Computed values

1. monoclinic HfO2(-111) fluorinated to 18.3 F atoms/nm², Hf atom (bonded to 4 N, and to 2 F of the surface) of intact adsorbed Hf(NMe2)4, coverage = 0.76/nm2: PBEsol ΔSCF on r2SCAN+rVV10 geometries (remark: its lab check passed, but had no case like this; the surface is metastable, as it has a lower form; its calibration, in a metal, may not carry over; a bond of the surface opens; less sure for a transition metal in a compound) Hf 4f7/2 core-level binding energy (CLBE, from the surface's pre-adsorption vacuum level, aligned to one measured peak) 22.69 eV
2. Cu at the symmetric tilt GB in hcp Ru with boundary plane (10-11) and tilt axis [1-210], substitutional at Ru site, 1.52 solute atoms/nm²: PBEsol + Landauer transport (remark: the same calculation in r2SCAN missed its lab check on pure metals' clean boundaries; may not be converged) additional specific resistance due to the solute 0.137 fΩ m², Sharvin-corrected specific resistance 0.421 fΩ m², 1 − T̄ (T̄ = mean electron transmission probability) 40.5 %, Landauer–Büttiker conductance per unit area 0.9623 ×10¹⁵ S/m²
3. (0001)-oriented α-quartz (SiO2) with 9.7 × 10¹⁴ geminal surface hydroxyls per cm², etch step (*O)SiCl3 + HF(g) → *OH + SiCl3F(g) (HF breaking the last Si-O back bond; once the site has reacted with 1 HCl), 1.44 nm² slab model: transition-state theory on r2SCAN+rVV10 (remark: this method missed its lab check on barriers; a higher saddle may lie on the way) log10 of the forward rate per vacant site (s⁻¹) from the gas at a reactant partial pressure of 1 Torr and 25 °C -11.3, log10 of the forward rate per vacant site (s⁻¹) from the gas at a reactant partial pressure of 1 Torr and 250 °C -5.6, log10 of the forward rate per vacant site (s⁻¹) from the gas at a reactant partial pressure of 1 Torr and 600 °C -2.4, decadic logarithm of the barrier-crossing rate constant in s⁻¹ from the adsorbed state at 25 °C -9.1, decadic logarithm of the barrier-crossing rate constant in s⁻¹ from the adsorbed state at 250 °C -0.3, decadic logarithm of the barrier-crossing rate constant in s⁻¹ from the adsorbed state at 600 °C 4.4
4. reduced-density amorphous InGaZnO4 (ρ = 4.75 g cm⁻³), O atom (bonded to 1 In and 2 Ga at 1.83 to 2.10 Å) (the lower in coupling of 2 such), pristine, quenched model 6: LAK on r2SCAN geometries (remark: such values missed their lab check; a learned potential made the glass) NQCC C_Q for ¹⁷O 4.23 MHz
5. Mg5In2 (Ibam), r²SCAN geometry, c < a < b setting: LAK ρλ along the a axis at constant λ 15.3 ×10⁻¹⁶ Ω m², ρ₀λ product along b (constant mean free path approximation) 14.0 ×10⁻¹⁶ Ω m², (ρ₀λ)_c, constant mean free path 16.2 ×10⁻¹⁶ Ω m², ρλ (constant λ, from direction-averaged σ) 15.1 ×10⁻¹⁶ Ω m²
6. amorphous oxide with a metal composition of In:Ga:Zn = 2:1:3, O atom (bonded to 2 In and 1 Zn; to 3 In and 1 Zn without the defect; 2.77 Å from the defect) at an O vacancy holding one H (charge +1; as H on metal; the missing O was bonded to 1 In, 2 Ga and 1 Zn; nearest metals Ga at 1.8 Å, Zn at 2.0 Å, Ga at 2.3 Å, In at 2.6 Å and In at 3.3 Å): HSE06 on r2SCAN geometries (remark: such values missed their lab check; a learned potential made the glass) NQCC C_Q for ¹⁷O 3.79 MHz
7. clean Cu(111) surface, tricarbonyl(trimethylenemethane)ruthenium adsorbed on a full inhibitor layer of hexanethiol (bound by HexSH → C6H13S* + ½ H2; 6.1 per nm²), less one molecule per cell,, 1.48 nm² surface unit cell, gas-phase pressure of 10 Pa: transition-state theory on optB88-vdW//r2SCAN+rVV10 (remark: not checked against measurements; with estimated vibrations) log10 θeq of the intact molecule at 250 °C, neglecting reactions -7.2
8. 4H-SiC, vanadium at the Si position, 1×10²⁰ cm⁻³ defects of charge +1 on quasi-cubic Si sites of the 4H lattice, mean over crystal directions, ignoring scattering by free carriers: PBEsol (partly with r2SCAN force constants) + T-matrix and Boltzmann transport (remark: the same calculation in r2SCAN missed its lab check on dopants that give free carriers; the defect's scattering is probably a little low; from a small supercell, whose images affect the defect strongly) phonon thermal conductivity at 300 K with defect-induced force-constant changes but no mass difference 298 W/m·K
9. c-Si, Y interstitial defect (Y(i)), charge +1, spin 1, about C3v symmetry, nucleus: Si with 4 Si at 2.35 to 2.36 Å, 5.97 Å from the atom with the most spin, mean of 6 alike: r2SCAN on HSE06 geometries (remark: the ground state is unsure) net spin within the atom's Voronoi cell 0.008 electrons
10. surface-hydroxylated α-Al2O3(0001) with bridge-bonded OH at an areal density of 15.3 nm⁻², band of the Si-O stretch of O bonded to two Al and Si (one mode per cell) at the reacting site after the step O-H* + SiCl4 → O-SiCl3* + HCl, A_cell = 1.4 nm²: r2SCAN+rVV10 (remark: such values missed their lab check in r2SCAN+rVV10; the product may have lower forms) band position (harmonic approximation) 1028 cm-1, harmonic frequency ω of the deuterated analog (D for H) 1027 cm-1
11. gaseous ZrF4(CO): PBE0-D3(BJ) dipole moment 2.26 D, HOMO level -11.51 eV, calculated E_gap (HOMO-LUMO) 9.48 eV, zero-point energy (ZPE) 39.2 kJ/mol, entropy at 298 K and standard pressure 399 J/(mol K), wavenumber of the strongest IR-active mode in the harmonic approximation 663 cm-1
12. CCCHCHCHCC(ads) → CHCHCC(ads) + CHCC(ads) on Mo(110): harmonic transition-state theory on r2SCAN+rVV10//rev-vdW-DF2 (remark: the same calculation in rev-vdW-DF2 missed its lab check on barriers) decadic logarithm of the forward rate coefficient in s⁻¹ at 200 °C 1.8, decadic logarithm of the forward rate coefficient in s⁻¹ at 300 °C 3.8, decadic logarithm of the forward rate coefficient in s⁻¹ at 400 °C 5.2, log10 of the reverse rate coefficient in s⁻¹ per surface site at 300 °C, for unit coverages of the reacting species 0.4
13. the gas-phase abstraction Rh(acac)3 + OH → Rh(CH3C(O)CHC(CH2)O)(acac)2 + H2O, acac: acetylacetonate: ωB97X-D3(BJ) Rh Hirshfeld charge (first product) 0.56 e, length of the new oxygen–hydrogen bond in the second reaction product 0.96 Å, O–H Mayer bond order in the second product (new bond) 1.00, partial atomic charge of oxygen in the second product (Hirshfeld method) -0.33 e